Calculated properties

Calculations on cinnabar-type mercuric telluride (biaxially strained by +1% in the (0001) plane) with PBE yield a lattice parameter a of 4.791 Å, a c of 10.36 Å, a mass density of 7.934 g/cm^3, an average nearest-neighbor distance ⟨dNN⟩ of 2.731 Å, a min. Hg–1NN distance of 2.731 Å and a maximum first-shell bond length around mercury of 2.731 Å. In the lab, unstrained HgTe (F-43m) shows a density of 8.17 g/cm³.

Calculations on AuSO₃ (space group P2₁/m) with PBE+D3(BJ) (remark: doubtful: the gap is so narrow that the bands may be inverted) yield a hole eff. mass (directional harmonic avg.) of 1.732 m₀.

With vdW-DF-cx, we obtain for Sr₂MgTeO₆ (space group P4/mmm) (P4/mmm atomic arrangement with 33% mixed pairs) (remark: doubtful: it includes the strain energy of another functional's geometry) an E − E(Fm-3m ordering) of 235.7 meV per atom.

Calculations on ordered MgS₀.₅Se₀.₅ (space group P-4m2) with GW (G0W0@PBE) yield a computed direct gap Eg,dir of 4.275 eV.

Calculations on ordered HgGa₀.₅Al₀.₅S₂ (space group I-4) with PBE yield a mass density of 5.195 g/cm^3, an average nearest-neighbor distance ⟨dNN⟩ of 2.440 Å, a lattice parameter a of 6.372 Å, a c of 9.858 Å and a mean distance between the mercury site and the 4 closest atoms of 2.883 Å.

Calculations on AlInCdO₄ (space group R3m) with PBE yield a volume per atom of 12.7 A^3/atom.

With LDA, we obtain for Co₈Ta₃Ti (space group P3m1) (ε_[0001] = -1.5%, uniaxial) a lattice parameter a of 4.662 Å, a c of 7.458 Å, a mass density of 12.56 g/cm^3, an average nearest-neighbor distance ⟨dNN⟩ of 2.429 Å, a min. Co–1NN distance of 2.300 Å and a maximum first-shell bond length around cobalt of 2.359 Å.

With PET-OMat-S (machine-learned potential), we obtain for Zn₃Cd₃SeTe₅ (space group Cm) a ΔHf of -0.47 eV/atom.